Computed values

crystal; case; theory; remark; result
gaseous WCl5(NHMe2); name: pentachloro(dimethylamine)tungsten; G0W0@ωB97X-D3(BJ)//ωB97X-D3(BJ); not checked against measurements; "vertical ionization energy from occupied level 25 (counted from the HOMO, degenerate levels as one) 24.7 eV; vertical ionization energy from occupied level 26 (counted from the HOMO, degenerate levels as one) 25.4 eV; vertical ionization energy from occupied level 27 (counted from the HOMO, degenerate levels as one) 30.0 eV"
gaseous Ni(MeCp)(OH); name: hydroxo(methylcyclopentadienyl)nickel; G0W0@ωB97X-D3(BJ)//ωB97X-D3(BJ); not checked against measurements; "vertical ionization energy from occupied level 25 (counted from the HOMO, degenerate levels as one) 17.1 eV; vertical ionization energy from occupied level 26 (counted from the HOMO, degenerate levels as one) 18.1 eV; vertical ionization energy from occupied level 27 (counted from the HOMO, degenerate levels as one) 18.4 eV; vertical ionization energy from occupied level 28 (counted from the HOMO, degenerate levels as one) 21.7 eV; vertical ionization energy from occupied level 29 (counted from the HOMO, degenerate levels as one) 22.8 eV; vertical ionization energy from occupied level 30 (counted from the HOMO, degenerate levels as one) 24.2 eV"
gaseous TaCl4(OAc); name: (acetato)tetrachlorotantalum; G0W0@ωB97X-D3(BJ)//ωB97X-D3(BJ); not checked against measurements; vertical ionization energy from occupied level 25 (counted from the HOMO, degenerate levels as one) 34.7 eV
gaseous Co(CO)(NO)(CNMe); name: carbonyl(methyl isocyanide)(nitrosyl)cobalt; G0W0@ωB97X-D3(BJ)//ωB97X-D3(BJ); "not checked against measurements; spin-contaminated"; "vertical ionization energy from occupied level 25 (counted from the HOMO, degenerate levels as one) 30.5 eV; vertical ionization energy from occupied level 26 (counted from the HOMO, degenerate levels as one) 33.5 eV; vertical ionization energy from occupied level 27 (counted from the HOMO, degenerate levels as one) 34.5 eV"
gaseous Pt(OH)(acac); name: (acetylacetonato)(hydroxo)platinum; G0W0@ωB97X-D3(BJ)//ωB97X-D3(BJ); not checked against measurements; "vertical ionization energy from occupied level 25 (counted from the HOMO, degenerate levels as one) 29.1 eV; vertical ionization energy from occupied level 26 (counted from the HOMO, degenerate levels as one) 32.3 eV"
gaseous Co(vtms)(CO)(NO); name: carbonyl(nitrosyl)(vinyltrimethylsilane)cobalt; G0W0@ωB97X-D3(BJ)//ωB97X-D3(BJ); "not checked against measurements; spin-contaminated"; "vertical ionization energy from occupied level 25 (counted from the HOMO, degenerate levels as one) 16.0 eV; vertical ionization energy from occupied level 26 (counted from the HOMO, degenerate levels as one) 16.3 eV; vertical ionization energy from occupied level 27 (counted from the HOMO, degenerate levels as one) 16.3 eV; vertical ionization energy from occupied level 28 (counted from the HOMO, degenerate levels as one) 16.4 eV; vertical ionization energy from occupied level 29 (counted from the HOMO, degenerate levels as one) 16.4 eV; vertical ionization energy from occupied level 30 (counted from the HOMO, degenerate levels as one) 17.0 eV"
gaseous GeCl3(NiPr2); name: trichloro(diisopropylamino)germane; G0W0@ωB97X-D3(BJ)//ωB97X-D3(BJ); not checked against measurements; vertical ionization energy from occupied level 25 (counted from the HOMO, degenerate levels as one) 28.3 eV